Simulation summary

## Ga$_{2}$Pt$_{4}$Y in P4$_{2}$/mnm, no. 136
r²SCAN results
Drude plasma frequency: 4.39 eV
square root of the mean-square Fermi velocity: 6.40 ×10⁵ m/s
ρ·λ: 17.0 ×10⁻¹⁶ Ω m²
lowest plasma frequency ω$_{p}$: 3.32 eV
highest plasma frequency ω$_{p}$ in any direction: 5.99 eV
ρ$_{0λ}$ along the best axis: 9.55 ×10⁻¹⁶ Ω m²

## Nb4W2Ge3C3 in C2/c
r²SCAN results
Drude plasma frequency: 3.57 eV
square root of the mean-square Fermi velocity: 3.81 ×10⁵ m/s
ρ·λ: 15.8 ×10⁻¹⁶ Ω m²
lowest plasma frequency ω$_{p}$: 3.28 eV
highest plasma frequency ω$_{p}$ in any direction: 3.77 eV
ρ$_{0λ}$ along the best axis: 14.3 ×10⁻¹⁶ Ω m²

## Sr2Pd4SnSi3 in P-4m2
r²SCAN results
Drude plasma frequency: 4.87 eV
square root of the mean-square Fermi velocity: 6.41 ×10⁵ m/s
ρ·λ: 13.6 ×10⁻¹⁶ Ω m²
lowest plasma frequency ω$_{p}$: 3.08 eV
highest plasma frequency ω$_{p}$ in any direction: 5.55 eV
ρ$_{0λ}$ along the best axis: 10.3 ×10⁻¹⁶ Ω m²

## Au$_{3}$Pd$_{12}$Sb in P4/mmm, no. 123
r²SCAN results
Drude plasma frequency: 4.15 eV
square root of the mean-square Fermi velocity: 3.24 ×10⁵ m/s
ρ·λ: 11.4 ×10⁻¹⁶ Ω m²
lowest plasma frequency ω$_{p}$: 3.97 eV
highest plasma frequency ω$_{p}$ in any direction: 4.23 eV
ρ$_{0λ}$ along the best axis: 11.1 ×10⁻¹⁶ Ω m²

## InMg$_{3}$Y$_{4}$ in R$\bar{3}$m, no. 166
r²SCAN results
Drude plasma frequency: 2.79 eV
square root of the mean-square Fermi velocity: 3.01 ×10⁵ m/s
ρ·λ: 20.4 ×10⁻¹⁶ Ω m²
lowest plasma frequency ω$_{p}$: 2.76 eV
highest plasma frequency ω$_{p}$ in any direction: 2.80 eV
ρ$_{0λ}$ along the best axis: 20.0 ×10⁻¹⁶ Ω m²

## Mn$_{3}$Y$_{2}$Si$_{5}$ in Cm, no. 8
r²SCAN results
Drude plasma frequency: 1.53 eV
square root of the mean-square Fermi velocity: 1.82 ×10⁵ m/s
ρ·λ: 42.1 ×10⁻¹⁶ Ω m²
lowest plasma frequency ω$_{p}$: 1.10 eV
highest plasma frequency ω$_{p}$ in any direction: 2.06 eV
ρ$_{0λ}$ along the best axis: 24.0 ×10⁻¹⁶ Ω m²

## Na3Cr2ZrTe6 in C2/m
r²SCAN+rVV10 results
Drude plasma frequency: 1.07 eV
square root of the mean-square Fermi velocity: 1.66 ×10⁵ m/s
ρ·λ: 77.8 ×10⁻¹⁶ Ω m²
lowest plasma frequency ω$_{p}$: 0.74 eV
highest plasma frequency ω$_{p}$ in any direction: 1.22 eV
ρ$_{0λ}$ along the best axis: 63.7 ×10⁻¹⁶ Ω m²

## PdWB in Cmcm, no. 63
r²SCAN results
Drude plasma frequency: 5.13 eV
square root of the mean-square Fermi velocity: 5.53 ×10⁵ m/s
ρ·λ: 11.9 ×10⁻¹⁶ Ω m²
lowest plasma frequency ω$_{p}$: 3.75 eV
highest plasma frequency ω$_{p}$ in any direction: 6.10 eV
ρ$_{0λ}$ along the best axis: 8.36 ×10⁻¹⁶ Ω m²

## CdMg$_{3}$Ac$_{4}$ in P4/mmm, no. 123
r²SCAN results
Drude plasma frequency: 3.23 eV
square root of the mean-square Fermi velocity: 3.69 ×10⁵ m/s
ρ·λ: 20.6 ×10⁻¹⁶ Ω m²
lowest plasma frequency ω$_{p}$: 3.11 eV
highest plasma frequency ω$_{p}$ in any direction: 3.29 eV
ρ$_{0λ}$ along the best axis: 18.8 ×10⁻¹⁶ Ω m²

## Zr$_{2}$GaSrN$_{4}$ in Cmcm, no. 63
r²SCAN results
Drude plasma frequency: 2.81 eV
square root of the mean-square Fermi velocity: 4.47 ×10⁵ m/s
ρ·λ: 32.8 ×10⁻¹⁶ Ω m²
lowest plasma frequency ω$_{p}$: 1.17 eV
highest plasma frequency ω$_{p}$ in any direction: 4.50 eV
ρ$_{0λ}$ along the best axis: 14.7 ×10⁻¹⁶ Ω m²

## NiCr11S16 in P-1
r²SCAN results
Drude plasma frequency: 1.18 eV
square root of the mean-square Fermi velocity: 1.98 ×10⁵ m/s
ρ·λ: 76.6 ×10⁻¹⁶ Ω m²
lowest plasma frequency ω$_{p}$: 0.79 eV
highest plasma frequency ω$_{p}$ in any direction: 1.39 eV
ρ$_{0λ}$ along the best axis: 56.1 ×10⁻¹⁶ Ω m²

## Cu$_{2}$GeTe$_{2}$S in Imm2, no. 44
r²SCAN results
Drude plasma frequency: 1.97 eV
square root of the mean-square Fermi velocity: 4.10 ×10⁵ m/s
ρ·λ: 55.4 ×10⁻¹⁶ Ω m²
lowest plasma frequency ω$_{p}$: 1.39 eV
highest plasma frequency ω$_{p}$ in any direction: 2.66 eV
ρ$_{0λ}$ along the best axis: 34.6 ×10⁻¹⁶ Ω m²